{"compound": "Al4NP2As", "space_group": "Pm", "method": "r2SCAN", "shear sound speed (polycrystalline) [km/s]": 4.328, "Debye temperature derived from elastic moduli [K]": 547.4}
{"compound": "Hg3PI3", "space_group": "Pm", "method": "r2SCAN", "shear sound speed (polycrystalline) [km/s]": 0.937, "Debye temperature derived from elastic moduli [K]": 94.69}
{"compound": "ordered Cd0.5Hg0.5Se0.25Te0.75", "space_group": "Cm", "method": "Stillinger-Weber (force field)", "shear sound speed (polycrystalline) [km/s]": 1.623, "Debye temperature derived from elastic moduli [K]": 169.9}
{"compound": "CsHg2GaTe4", "space_group": "I222", "method": "PBEsol", "shear sound speed (polycrystalline) [km/s]": 1.081, "Debye temperature derived from elastic moduli [K]": 107.4}
{"compound": "AgPd2Zn", "space_group": "P4/mmm", "system": "P4/mmm symmetry prior to optimization", "method": "LDA", "shear sound speed (polycrystalline) [km/s]": 2.158, "Debye temperature derived from elastic moduli [K]": 298.9}
{"compound": "InTlF6", "space_group": "P3", "method": "PET-MAD-S 1.6 (machine-learned potential)", "remark": "doubtful: it relaxed to a cell whose proportions differ from the given one's by over 8%", "shear sound speed (polycrystalline) [km/s]": 1.724, "Debye temperature derived from elastic moduli [K]": 230.9}
{"compound": "ordered In0.8Al0.2P0.8Sb0.2", "space_group": "Imm2", "method": "PBEsol", "shear sound speed (polycrystalline) [km/s]": 2.533, "Debye temperature derived from elastic moduli [K]": 284.6}
{"compound": "LiGe2P3", "space_group": "Cm", "method": "PET-OMat-S (machine-learned potential)", "shear sound speed (polycrystalline) [km/s]": 2.677, "Debye temperature derived from elastic moduli [K]": 324.0}
{"compound": "CrPt", "space_group": "Pmma", "method": "PBEsol", "remark": "not the ground state; doubtful", "shear sound speed (polycrystalline) [km/s]": 3.109, "Debye temperature derived from elastic moduli [K]": 438.3}
{"compound": "KHSe", "space_group": "P21/m", "method": "r2SCAN", "remark": "doubtful: it relaxed to a cell whose proportions differ from the given one's by over 8%", "shear sound speed (polycrystalline) [km/s]": 1.573, "Debye temperature derived from elastic moduli [K]": 177.3}
{"compound": "RbGdSeS", "space_group": "P2/m", "method": "r2SCAN", "shear sound speed (polycrystalline) [km/s]": 2.275, "Debye temperature derived from elastic moduli [K]": 242.4}
{"compound": "TlKS", "space_group": "Pnma", "method": "r2SCAN", "shear sound speed (polycrystalline) [km/s]": 1.223, "Debye temperature derived from elastic moduli [K]": 130.2}